Calculated properties

crystal	space group	functional	result
SrBi2Te4	No. 166	PBE	volume 37.4 Å3/atom
SrMgTiO4	P2/c	r²SCAN	calculated band-gap energy 3.50 eV